MgHfIr$_2$ (P4/mmm, No. 123) | DFT-PBEsol (remark: without LO-TO splitting) | highest-frequency Γ mode without LO–TO splitting: 354 cm^-1
Hg$_3$S$_2$Te (Cc, No. 9) | DFT-PBEsol (remark: without LO-TO splitting) | highest-frequency Γ mode without LO–TO splitting: 267 cm^-1
PdNiSn$_4$ (P4/mmm, No. 123) | MACE-MPA-0 (machine-learned potential) (remark: without LO-TO splitting) | highest-frequency Γ mode without LO–TO splitting: 156 cm^-1
Ti$_4$CuGa$_5$ (P4/m, No. 83) | PET-OMAD-S (machine-learned potential) (remark: without LO-TO splitting) | highest-frequency Γ mode without LO–TO splitting: 268 cm^-1
Y$_3$Cu$_2$Al (P4/mmm, No. 123) | DFT-PBEsol (remark: without LO-TO splitting) | highest-frequency Γ mode without LO–TO splitting: 244 cm^-1
In$_3$SnBi (C2/m, No. 12) | DFT-PBEsol (remark: without LO-TO splitting) | highest-frequency Γ mode without LO–TO splitting: 107 cm^-1
PdRuF6 (R-3) | SevenNet-l3i5 (machine-learned potential) (remark: without LO-TO splitting) | highest-frequency Γ mode without LO–TO splitting: 483 cm^-1
Mg2Sc2Ag3 (R-3m) | PET-OMat-S (machine-learned potential) (remark: without LO-TO splitting) | highest-frequency Γ mode without LO–TO splitting: 256 cm^-1
Fe7Co (Fmmm) | DFT-r2SCAN (remark: doubtful: it relaxed to a cell whose proportions differ from the given one's by over 8%; without LO-TO splitting) | highest-frequency Γ mode without LO–TO splitting: 317 cm^-1
Ba2PtNi (R3m) | DFT-PBEsol (remark: without LO-TO splitting) | highest-frequency Γ mode without LO–TO splitting: 190 cm^-1
PtCu$_6$ (I4/mmm, No. 139) | PET-OMat-S (machine-learned potential) (remark: without LO-TO splitting) | highest-frequency Γ mode without LO–TO splitting: 244 cm^-1
RhNi$_3$Al$_4$ (P4/mmm, No. 123) | DFT-PBEsol (remark: without LO-TO splitting) | highest-frequency Γ mode without LO–TO splitting: 402 cm^-1
LaPdGe2Si (I4mm) | PET-OMAD-S (machine-learned potential) (remark: without LO-TO splitting) | highest-frequency Γ mode without LO–TO splitting: 357 cm^-1
MgPb$_3$S$_4$ (R-3m, No. 166) | DFT-PBEsol (remark: without LO-TO splitting) | highest-frequency Γ mode without LO–TO splitting: 277 cm^-1
Zr$_3$RhPd$_2$Al$_3$ (P-62m, No. 189) | PET-MAD-S 1.6 (machine-learned potential) (remark: doubtful: it relaxed to a cell whose proportions differ from the given one's by over 8%; without LO-TO splitting) | highest-frequency Γ mode without LO–TO splitting: 339 cm^-1
LaYSeS (R3m) | PET-OMat-S (machine-learned potential) (remark: without LO-TO splitting) | highest-frequency Γ mode without LO–TO splitting: 280 cm^-1
Ti3GeC (Cmcm) | DFT-PBEsol (remark: without LO-TO splitting) | highest-frequency Γ mode without LO–TO splitting: 640 cm^-1
CoPd$_2$ (C2/m, No. 12) | DFT-PBEsol (remark: without LO-TO splitting) | highest-frequency Γ mode without LO–TO splitting: 265 cm^-1
FrAgS (Cmcm, No. 63) | PET-MAD-S 1.6 (machine-learned potential) (remark: without LO-TO splitting) | highest-frequency Γ mode without LO–TO splitting: 307 cm^-1
Pd3Au8 (C2/m) | PET-MAD-S 1.6 (machine-learned potential) (remark: without LO-TO splitting) | highest-frequency Γ mode without LO–TO splitting: 150 cm^-1
RuFeIr$_3$ (C2/m, No. 12) | DFT-PBEsol (remark: without LO-TO splitting) | highest-frequency Γ mode without LO–TO splitting: 279 cm^-1
SrCa$_2$O$_3$ (P-3m1, No. 164) | DFT (LDA) (remark: without LO-TO splitting) | highest-frequency Γ mode without LO–TO splitting: 510 cm^-1
InGaNSb (Pmn2$_1$, No. 31) | DFT-PBEsol (remark: without LO-TO splitting) | highest-frequency Γ mode without LO–TO splitting: 540 cm^-1
LaY4Au5 (P4/mmm) | DFT-PBEsol (remark: without LO-TO splitting) | highest-frequency Γ mode without LO–TO splitting: 176 cm^-1
FeNi2 (I4/mmm) | EAM (force field) (remark: without LO-TO splitting) | highest-frequency Γ mode without LO–TO splitting: 431 cm^-1
Cd$_2$HgSSe$_2$ (I-4m2, No. 119) | DFT-PBEsol (remark: without LO-TO splitting) | highest-frequency Γ mode without LO–TO splitting: 252 cm^-1
TaMo$_5$ (P-3m1, No. 164) | EAM (force field) (remark: without LO-TO splitting) | highest-frequency Γ mode without LO–TO splitting: 253 cm^-1
AgCd2GaSe4 (I-42m) | MACE-MPA-0 (machine-learned potential) (remark: without LO-TO splitting) | highest-frequency Γ mode without LO–TO splitting: 207 cm^-1
In5Ga3Te2Se6 (Cm) | PET-OMAD-S+D3(BJ) (machine-learned potential) (remark: without LO-TO splitting) | highest-frequency Γ mode without LO–TO splitting: 258 cm^-1
Y$_3$BiTe$_2$ (C2/m, No. 12) | PET-OMat-S (machine-learned potential) (remark: without LO-TO splitting) | highest-frequency Γ mode without LO–TO splitting: 158 cm^-1
ordered Mg$_{0.4}$Cd$_{0.2}$Zn$_{0.4}$Te (I-4m2, No. 119) | DFT-PBEsol (remark: without LO-TO splitting) | highest-frequency Γ mode without LO–TO splitting: 293 cm^-1
Al2GeTe (I-42d) | DFT-PBEsol (remark: without LO-TO splitting) | highest-frequency Γ mode without LO–TO splitting: 381 cm^-1